Calculated properties

optB88-vdW predicts that orthorhombic In3 Mg1 Sn2 (Cmmm) has a D(E) averaged from about 0.2 eV below to about 0.2 eV above EF of 0.437 states/eV per atom.

WC predicts that an orthorhombic La1 Ni3 Zn2(110) slab (Cmcm) (d_slab = 12.2 Å) has a work function φ of 2.94 eV.

HSE06 predicts that orthorhombic C2 Hf4 Si1 (Cmcm) has a calculated energy gap of 0.00 eV.

BEEF-vdW gives a tetragonal O4 Pt1 Ti1(110) slab (I41md) (d_slab = 13.8 Å) (remark: doubtful: it includes the strain energy of another functional's geometry) a surface energy γ of 1.28 J m-2.

BEEF-vdW predicts that a tetragonal In6 La1 Ni4(100) slab (I-42m) (d_slab = 10.0 Å) (remark: doubtful: it includes the strain energy of another functional's geometry) has a surface energy γ of 1.22 J m-2.

LDA gives the (110) surface of BaCaZn (I4mm) (13.6 Å film) a calculated energy gap of 0.00 eV.

GGA-PBEsol gives a Cu_Co center (site 3 of 5) in rhombohedral Co5 Pd3 (R3m) (doped with 5% copper) a D(E) averaged from about 0.4 eV below to about 0.4 eV above EF of 1.114 states/eV per atom, a DOS spin polarization near EF of -64.52 %, a total spin moment ms of the cell of 36.94 Bohr magnetons and a largest local magnetic moment (spin contribution) of 1.949 Bohr magnetons.

LAK predicts that the (11-20) surface of Li2S (P63/mmc) (3.9 Å film) has a calculated energy gap of 3.29 eV.